Calculated properties

K3Li2TlF9 in P-3m1 | r2SCAN | magnetic polarization J: 0.056 T | degree of spin polarisation at the Fermi energy: -74 %
TaNiIrGa in I-4m2 | r2SCAN | magnetic polarization J: 0.21 T | degree of spin polarisation at the Fermi energy: 5 %
K3TiF8 in Cmcm | r2SCAN | magnetic polarization J: 0.057 T
Ag6InF12 in R-3 | r2SCAN | magnetic polarization J: 0.12 T
Co3CdN in Pm-3m | r2SCAN | magnetic polarization J: 0.78 T | degree of spin polarisation at the Fermi energy: -49 %
MnNi4Cu3 in P2/c | r2SCAN | magnetic polarization J: 0.76 T | degree of spin polarisation at the Fermi energy: -56 %
Bi2O3(SeO4) in P1 | r2SCAN | magnetic polarization J: 0.040 T
PbEuF7 in P2_1 | r2SCAN | magnetic polarization J: 0.48 T